{"formula": "SiO2 (amorphous, densified)", "case": "one Ne atom, at the bottleneck of one simulation cell, within a ring of 10 Si and 10 O, centered 1.84 Å from the nearest atom of the unperturbed glass, shortest contact Ne···O 2.28 Å", "xc": "PBE0-D3(BJ) on r²SCAN+rVV10 geometries", "remark": "not checked against measurements; the glass is a bond-switching model", "permeation energy barrier ΔE_perm (top of the easiest pathway through the glass, with the free gas as zero) [eV]": 0.93, "percolation barrier for diffusion through the glass, measured from the deepest site [eV]": 0.96}